the reaction Al(CH2CHCH2)Cl2* → AlCl2* + CH2CHCH2* on Al/Co-terminated CoAl(110)
functional: rev-vdW-DF2
remark: this method puts whole depositions too far uphill
ΔrE for separately adsorbed species: -0.11 eV

bare TiN(100), reaction [Cl]* + Ru(EtCp)2 → EtCp* + [Cl]Ru(EtCp) (Ru(EtCp)2 = bis(ethylcyclopentadienyl)ruthenium) at a full inhibitor layer of chlorotrimethylsilane (bound by SiMe3Cl → SiC3H9* + Cl*; 2.2 per nm²), 1.78 nm² cell
functional: rev-vdW-DF2//r²SCAN+rVV10
remark: not checked against measurements; the reference layer relaxed to a lower form
E(separated products) − E(separated reactants): 3.87 eV

acac* + NH3* → Hacac* + NH2* on Ir(111), Hacac: acetylacetone (enol), acac: acetylacetonate
functional: r²SCAN+rVV10//rev-vdW-DF2
remark: not checked against measurements
ΔrE for separately adsorbed species: 0.37 eV

reaction Al(acac)I2* → Al(acac)I* + I* on Al-terminated θ-CuAl2(001), acac: acetylacetonate
functional: RPBE//rev-vdW-DF2
remark: this method puts whole depositions too far uphill; an adsorbate has partly split; the surface itself rearranges
ΔrE for separately adsorbed species: -0.22 eV

surface reaction RhCl(CO)2* + Si* ⟶ Rh(CO)2* + SiCl* on the Rh(211) slab
functional: rev-vdW-DF2
remark: this method puts whole depositions too far uphill
ΔrE for separately adsorbed species: -0.12 eV

the reaction HCHO* → CH2* + O* on Ru/Si-terminated CsCl-type RuSi(110)
functional: rev-vdW-DF2
remark: not checked against measurements
ΔrE for separately adsorbed species: -0.34 eV

c-[C(C(CH)(CH2))CCHC(CH2)CHCH]* + O* → c-[C(C(C)(CH2))CCHC(CH2)CHCH]* + OH* on Ru(10-15)
functional: optB88-vdW//rev-vdW-DF2
remark: not checked against measurements
ΔrE for separately adsorbed species: 0.21 eV

the reaction AlHBr* → AlBr* + H* on Al-terminated γ-TiAl(110)
functional: rev-vdW-DF2
remark: this method puts whole depositions too far uphill
ΔrE for separately adsorbed species: -0.51 eV

SiF2I(ads) → SiF2(ads) + I(ads) on NiSi(010) (Ni/Si termination, b < a < c)
functional: r²SCAN+rVV10//rev-vdW-DF2
remark: not checked against measurements
ΔrE for separately adsorbed species: -0.68 eV

CH3I* dissociation to CH3* + I* on Si-terminated IrSi(011) (cell axes ordered b < a < c)
functional: rev-vdW-DF2
remark: not checked against measurements
ΔrE for separately adsorbed species: -1.69 eV

otherwise adsorbate-free Si(001)-2×1 at +3.0% in-plane strain, reaction H* + H* → H2(g) (recombinative desorption) at the two atoms of one dimer (Si-H and Si-H), A = 2.51 nm² per surface cell
functional: HSE06-D3(BJ)//r²SCAN+rVV10
remark: not checked against measurements
net reaction energy to the desorbed, separated products: 2.11 eV
energy of reaction to the adsorbed products (desorption not included): 2.03 eV
energy of desorption of the gaseous product: 0.08 eV

clean Si(001)-(2×1) with its surface layer replaced by Ge, reaction P (adatom) + Ge (top layer) → P (top layer) + Ge (adatom) (an adatom's exchange into the top layer), A = 2.36 nm² per surface cell
functional: rev-vdW-DF2//r²SCAN+rVV10
remark: not checked against measurements
E_rxn: -0.43 eV

(110) surface of tungsten carrying 0.9 F per nm² on the terrace, etch step *WO + *F → WOF(g) (the W is an adatom, and takes F from the terrace), surface area of 1.13 nm² per cell
functional: rev-vdW-DF2//r²SCAN+rVV10
remark: not checked against measurements
ΔE_rxn before desorption of the products: -1.03 eV

ScI3 + AlCl2 → AlCl2I + ScI2 reaction with all species adsorbed on Al/Sc-terminated Al3Sc(111)
functional: optB88-vdW//rev-vdW-DF2
remark: this method puts whole depositions too far uphill
ΔrE for separately adsorbed species: 0.81 eV

bond scission of adsorbed CH3NH that gives CH3* and NH* on the Si-terminated (10-12) surface of NbSi2
functional: optB88-vdW//rev-vdW-DF2
remark: not checked against measurements; the surface itself rearranges
ΔrE for separately adsorbed species: -0.74 eV

reaction Mo(N(CH3)2)3* → Mo(N(CH3)2)2* + N(CH3)2* on Si-terminated tetragonal MoSi2(112)
functional: RPBE//rev-vdW-DF2
remark: this method puts whole depositions too far uphill
ΔrE for separately adsorbed species: -1.45 eV